Simulation summary

When the SixHf1−xO2 (x = 0.8)/InAs interface is calculated with r2SCAN meta-GGA (remark: a learned potential made the glass; this method failed its lab check), the insulator mass density ρ is 3.265 g/cm³ and the high-frequency dielectric constant of the insulator is 2.344.
We ran r²SCAN+rVV10 on Mg (0001) on Zr-terminated Zr2SnC (0001) and found that its work of separation is 2.46 J m-2, its work of adhesion (lesser of the work of separation and twice the metal surface energy) is 1.33 J m-2, its angle of contact is 0 degrees and its equilibrium interfacial distance d0 is 2.65 Å.
We ran r²SCAN+rVV10 on the 1L Bi2Te3/V (100) interface (remark: the sheet didn't stay whole) and found that its unrelaxed work of adhesion is 4.236 J m-2, its monolayer–substrate separation is 1.839 Å, its WF of the contact is 3.870 eV and its change in E_vac after adding the 2D layer is 0.828 eV.
We ran HSE06 + spin-orbit coupling on the Hg0.5Zn0.5S0.3125Te0.6875/ZnTe heterojunction on ZnTe(001) and found that its CBO (ZnTe − Hg0.5Zn0.5S0.3125Te0.6875) is 1.331 eV, its VBO (Hg0.5Zn0.5S0.3125Te0.6875 − ZnTe) is 0.045 eV, its calculated band gap Eg of Hg0.5Zn0.5S0.3125Te0.6875 is 0.613 eV and its calculated band gap Eg of ZnTe is 1.989 eV.
We ran r²SCAN+rVV10 on Lu2Si2O7 (010) covered by HfTe3 (001) (remark: this method failed a lab check: work of separation) and found that its work of separation is 0.44 J m-2.
We ran r²SCAN+rVV10 on InP (110) covered by Sn (100) and found that its shortest interatomic distance across the interface is 2.64 Å and its dipole-induced potential shift at the interface is -0.63 eV.
When a largely disordered BaTi/Al2O3 gate stack, with 7 interfacial O atoms per nm² is calculated with r2SCAN meta-GGA (remark: a learned potential made the glass), the vacuum work function of the electrode cleaved from the insulator is 2.565 eV.
We ran r²SCAN with HSE06 band edges on the β-Ga2O3 (100)/AuGa2 interface (remark: this method failed its lab check) and found that its Schottky barrier Φn is 0.53 eV and its Schottky barrier Φp is 3.65 eV.
When PbS (110) covered by SmRh (110) is calculated with r²SCAN+rVV10 (remark: this method failed a lab check: work of separation), the work of separation is 1.78 J m-2.
When Pnma SrCO3(001) on F-43m BeTe(110) is calculated with r²SCAN+rVV10 with HSE06 band edges, the VBO (SrCO3 − BeTe) is -2.66 eV and the CBO (SrCO3 − BeTe) is 1.36 eV.
We ran r2SCAN meta-GGA on the Si (100)/Ta2Si interface, with segregated In and found that its interfacial energy is 1.49 J m-2.
We ran r²SCAN+rVV10 on P63/mmc CuAlO2(10-10) on C2/m Al2O3(100) and found that its work of separation is 0.86 J m-2, its shortest interatomic distance across the interface is 1.86 Å and its dipole-induced potential shift at the interface is 0.09 eV.
When Pm-3m NdZn(110) on P42/nmc HfO2(100) is calculated with r²SCAN+rVV10 (remark: this method failed a lab check: work of separation), the work of separation is 2.38 J m-2.
We ran r2SCAN meta-GGA on a largely disordered PtTi/HfO2 gate stack, with 2 interfacial O atoms per nm² (remark: a learned potential made the glass; this method failed its lab check) and found that its Φm,eff is 4.065 eV.
When CdZnTe2 (100) [zincblende (110)] on top of K2O (110) is calculated with r²SCAN+rVV10 with HSE06 band edges, the VBO (CdZnTe2 − K2O) is 1.03 eV and the CBO (CdZnTe2 − K2O) is -0.66 eV.
When GdScO3 (001) on top of Ba3Nb2O8 (01-12) is calculated with r²SCAN+rVV10 with HSE06 band edges (remark: 4f levels left out), the VBO (GdScO3 − Ba3Nb2O8) is 0.82 eV and the CBO (GdScO3 − Ba3Nb2O8) is 0.91 eV.
When Bi2Al4O9 (001) covered by La2O2S (01-11) is calculated with r²SCAN+rVV10, the work of separation is 0.42 J m-2, the shortest interatomic distance across the interface is 2.72 Å and the dipole-induced potential shift at the interface is 0.21 eV.
When I-4 Zr3Te(100) on Fm-3m Co(100) is calculated with r²SCAN+rVV10, the work of separation is 3.05 J m-2, the shortest interatomic distance across the interface is 2.40 Å and the work function of Zr3Te minus that of Co is -1.20 eV.
When F-43m GaP(100) on P-4m2 Ga2AsP(001) [zincblende (100)], fit 4 is calculated with r²SCAN+rVV10 (remark: not checked against measurements), the VBO (GaP − Ga2AsP) is -0.29 eV and the CBO (GaP − Ga2AsP) is 0.10 eV.
We ran r²SCAN+rVV10 with HSE06 band edges on monolayer BiOI on Al(111) (remark: this method failed a lab check: a barrier's change between two contacts, against spectra) and found that its Schottky barrier Φp is 2.426 eV.
We ran r²SCAN+rVV10 with HSE06 band edges on hexagonal MoS2 (0001) on top of SrTiN2 (001) and found that its VBO (MoS2 − SrTiN2) is -0.76 eV and its CBO (MoS2 − SrTiN2) is -1.23 eV.
When the AlP1−xSbx (x = 0.0625)/GaP heterojunction on Al0.875Ga0.125P(110) is calculated with HSE06 + spin-orbit coupling, the CBO (GaP − AlP0.9375Sb0.0625) is 0.606 eV, the VBO (AlP0.9375Sb0.0625 − GaP) is -0.193 eV, the calculated band gap Eg of AlP0.9375Sb0.0625 is 1.790 eV and the calculated band gap Eg of GaP is 2.204 eV.
We ran r²SCAN+rVV10 on P6/mmm AlB2(0001) on R-3 ZnTiO3(0001) (remark: this method failed a lab check: work of separation) and found that its work of separation is 1.81 J m-2.
When Be in place of Ga at the interface of Pt(311) on GaN(10-10) (2.02×10¹⁴ per cm²) is calculated with HSE06 hybrid DFT (remark: an idealized interface; the same calculation in r2SCAN failed its lab check on Si and Ge), the ΔE (substituting for Ga in bulk GaN, relative to the main interface site) is 1.78 eV, the E(Ga site, GaN atomic layer 3) − E(main interface site) is 0.77 eV and the total energy with the impurity replacing Ga in the first atomic layer of GaN minus that with it at the main interface site is 0.00 eV.
We ran r²SCAN+rVV10 on Ni(111) on KTaO3(110) (cubic perovskite structure) (remark: this method failed a lab check: a work of adhesion's change between two substrates) and found that its work of separation is 1.11 J m-2, its work of adhesion (lesser of the work of separation and twice the metal surface energy) is 1.11 J m-2 and its angle of contact is 123 degrees.
We ran r²SCAN with HSE06 band edges on the 3C-SiC (100)/Nb3Ga2 interface (remark: this method failed its lab check) and found that its Schottky barrier Φn is 0.58 eV and its Schottky barrier Φp is 1.64 eV.
We ran r²SCAN+rVV10 with HSE06 band edges on TiO2 (100) [P42/mnm] on top of Bi2MoO6 (110) and found that its VBO (TiO2 − Bi2MoO6) is -0.31 eV and its CBO (TiO2 − Bi2MoO6) is 0.02 eV.
When tetragonal HfO2 (101) covered by β-MoTe2 (001) is calculated with r²SCAN+rVV10, the shortest interatomic distance across the interface is 3.19 Å and the dipole-induced potential shift at the interface is -0.54 eV.
When the Dy0.8Si0.2O1.6/InP interface is calculated with r2SCAN meta-GGA (remark: a learned potential made the glass; this method failed its lab check), the insulator mass density ρ is 7.271 g/cm³ and the high-frequency dielectric constant of the insulator is 3.515.
When GaSb (100) on top of InP (100), fit 2 is calculated with r²SCAN+rVV10 (remark: this method missed its lab check), the CBO (GaSb − InP) is 0.23 eV.
When the InP (110)/VSb2 interface is calculated with r2SCAN meta-GGA, the interfacial energy is 0.82 J m-2.
We ran r²SCAN+rVV10 on ZnTe (100) covered by SrTl (100) (remark: this method failed a lab check: work of separation) and found that its work of separation is 1.21 J m-2.